According to r²SCAN, beryllium impurity at the CSL Σ5 (310)[001] symmetric tilt boundary in fcc copper (one segregated atom for every 0.81 nm² of boundary) (remark: only its sign was checked against measurements) has a Rice-Wang change in cleavage work per impurity atom (negative when embrittling), impurity left in place on cleavage of 0.49 eV and a change in work of separation per area, solute retained at the site exposed by cleavage of 0.10 J/m^2.
According to r²SCAN+rVV10, one Ar atom in a-Sc₂O₃ (at one cell's bottleneck, in a ring of 4 Sc and 4 O atoms, centred 1.98 Å from the nearest atom of the undisturbed glass, closest contact Ar to O 2.38 Å) (remark: not checked against measurements; a learned potential made the glass; bonds of the glass change; a lower path may be missing) has a permeation activation energy E_P (maximum along the most favorable pathway through the glass, measured from the free gas) of 5.23 eV, an activation energy for diffusion, from the most stable site to the top of the easiest path through the glass of 3.29 eV and a zero-point contribution to the permeation barrier of 0.04 eV.
According to PBEsol on rescaled r²SCAN geometries, O trapped at a vacancy of N in Ti2AlN [P63/mmc] (O next to 6 Ti, including the vacancy's formation, O taken from O2 gas, removed N referred to the pure element) (remark: not checked against measurements) has a solution energy without ZPE correction of -1.10 eV and an impurity solution energy after r2SCAN zero-point correction of -1.06 eV.
According to transition-state theory with Eckart tunneling on PW6B95-D3(BJ)//ωB97X-D3(BJ), gas-phase protolytic ligand exchange between PtF₆ and HN(CH₃)₂ forming Pt(N(CH₃)₂)F₅ and HF (remark: the same calculation in ωB97M-V missed its lab check on rates; in ωB97M-V at 300 °C it's limited by collisions, so only an upper bound; needs a change of spin, so may be far slower; overstated, as the saddle lies below the reactants; strong spin-orbit coupling is left out) has a decadic logarithm of the infinite-pressure rate coefficient in cm³ s⁻¹ molecule⁻¹ for the triplet route at 100 °C of -9.5, a decadic logarithm of the infinite-pressure rate coefficient in cm³ s⁻¹ molecule⁻¹ for the triplet route at 200 °C of -9.4, a decadic logarithm of the infinite-pressure rate coefficient in cm³ s⁻¹ molecule⁻¹ for the triplet route at 300 °C of -9.4 and a decadic logarithm of the infinite-pressure rate coefficient in cm³ s⁻¹ molecule⁻¹ for the triplet route at 400 °C of -9.3.
At the transition-state theory on RPBE with r²SCAN+rVV10's prefactor level, a single In atom adsorbed on Re(0001) (remark: the same calculation in r2SCAN+rVV10 missed its lab check on barriers; only a scale, as the barrier is under 3 kT) shows a jump rate per path along the easiest diffusion direction at 25 °C of 9e+10 s⁻¹, a jump rate per path along the easiest diffusion direction at 100 °C of 1.6e+11 s⁻¹, a jump rate per path along the easiest diffusion direction at 250 °C of 3e+11 s⁻¹ and a jump rate per path along the easiest diffusion direction at 400 °C of 4.2e+11 s⁻¹.
At the HSE level, fluorine incorporated in place of oxygen in an amorphous oxide of In, Ga and Zn in the atomic ratio 2:1:1 (O site, host distances d(O–Ga) = 1.86, 1.88 Å, d(O–Zn) = 2.10 Å, d(O–In) = 2.14 Å, E_F = E_CBM, μ = ½E(F₂) and ½E(O₂)) (remark: a learned potential made the glass; not checked against measurements; one site in one model; includes a lasting rearrangement of the glass) shows a formation energy in charge state +1 of -0.29 eV.
According to ωB97M-V/SMD//B3LYP-D4, TS3 for water cleavage of the Si–N bond in SiF₃–N(SiH₃)₂, a silicon nitride cluster model, in aqueous solution (6 further explicit waters, in pure water, associative path; at this point: H transfer) has a WBI of the Si–N bond to the leaving group of 0.58, a partial charge on the central Si from IAO population analysis of 1.96 e and an IAO partial charge of the leaving nitrogen atom of -1.21 e.
At the LC-ωPBE-D3(BJ)/SMD//B3LYP-D4 level, the aqueous cleavage of the B-O bond of B(OH)2-OSi(OH)3 (a cluster model of borosilicate glass) by HF2⁻ (no further explicit waters, etchant at 1 mol/L, associative path) (remark: this method missed its lab check; the change with temperature is unreliable; with so few waters the barrier may be far off) shows a lg(k/s⁻¹) per bond from Eyring theory at 80 °C and c(etchant) = 1 mol/L of 4.0.
According to r²SCAN, the 48 Ga atoms in amorphous InGaZnO_x (In/Ga/Zn molar ratio 1/4/1) (non-defective cell, melt-quench realization 6) (remark: not checked against measurements; a learned potential made the glass) has a mean initial-state ΔE_B(Ga 1s) for the 36 sites with Ga–O coordination number 4 (zero at the mean of all Ga sites) of 0.02 eV and a mean initial-state ΔE_B(Ga 1s) for the 11 sites with Ga–O coordination number 5 (zero at the mean of all Ga sites) of -0.05 eV.
According to r²SCAN, the (C_Si–N_C) defect complex in zinc-blende carborundum (3C polytype, charge 0, C3v symmetry, local vibrational mode: the only one, mostly of atoms other than the defect's C and N, 2-fold degenerate, in a phonon gap) has a fraction of the mode's kinetic energy on one C atom 1.57 Å from the defect C (larger fraction of 2 such atoms) of 0.22, a kinetic energy distribution (KED) fraction of the mode for C at 1.57 Å from the defect C (lower-share atom of 2) of 0.19 and a modal kinetic energy fraction (one C at 1.58 Å from the defect C) of 0.15.
According to HSE06 ΔSCF, an O atom (bonded to 3 Al at 1.80 to 1.83 Å; 4.6 Å from the defect's centre; 0.2 Å into the amorphous Al2O3 from the interface) at an O vacancy (charge 0; 2.2 Å into the amorphous InGaZn4O7 from the interface) in a stack of amorphous Al2O3 on amorphous InGaZn4O7 (remark: atoms' shifts narrowly missed their lab check; one small model of the interface) has an O 1s binding energy shift with respect to the same atom without the defect of -0.03 eV.
At the r²SCAN level, S migration by the interstitial mechanism in Cu2O [Pn-3m] (path: the lowest for long-range travel, charge 0) (remark: an unconfirmed saddle; not checked against measurements) shows a barrier height for migration of 0.84 eV.
According to r²SCAN+rVV10, the W(110)/Al₀.₆₇Sc₀.₃₃N(0001)/Pt(111) capacitor, listed top to bottom, with wurtzite Al₀.₆₇Sc₀.₃₃N, short-circuited (8 cation planes thick, ordered alloy with zigzag chains of the rarer cation, fcc Pt and bcc W strained to fit the film, abrupt single-domain model, polarized away from the top interface) (remark: the same calculation in HSE06 missed its lab check; an electrode reconstructed) has a Φ_n (P pointing away from the interface) of 1.02 eV, a Schottky barrier for electrons Φ_Bn (P toward the contact) of 2.22 eV, a hole Schottky barrier height with polarization pointing away from the interface of 2.39 eV and a Φ_p (P pointing toward the interface) of 1.18 eV.
At the PBE0-D3(BJ)/SMD//B3LYP-D4 with no outer waters level, the aqueous conversion of [TiO(C2H4O2)2(H2O)3]²⁺ (distorted octahedral, singlet, ligand bound by 2 carboxyl O, protonated at carboxyl O ×2) to [Ti(C2H3O2)(C2H4O2)(OH)(H2O)3]²⁺ (octahedral, singlet, ligand bound by 2 carboxyl O, protonated at carboxyl O) (balanced by liquid water; ligand, in any protonation state: acetate) (remark: not checked against measurements) shows a standard Gibbs energy difference (products − reactants) at 25 °C of 8.9 kJ/mol.
According to r²SCAN+rVV10, the reaction Hf(CH3COO)3* + F* + CH3COOH(g) → Hf(CH3COO)4* + HF(g) at a top Hf atom (originally bonded to 6 F) on HfF4(100) (1.52 nm² cell) (remark: not checked against measurements; a state may be metastable) has a reaction energy of the ligand's uptake of 0.90 eV.
At the HSE06 at r²SCAN's lattice level, a vacancy of La next to interstitial H in hexagonal La2O3 [P-3m1] (charge -2, C1 but nearly Cs symmetry, local vibrational mode: the 2nd highest of 3, a bend or wag of H across its bond to O) shows a harmonic frequency of 639 cm^-1.